Simulation summary

crystal & symmetry & theory & bulk modulus [GPa] \\
\hline
rhombohedral NaBiO2 & R-3m & SevenNet-0 (machine-learned potential) & 61 \\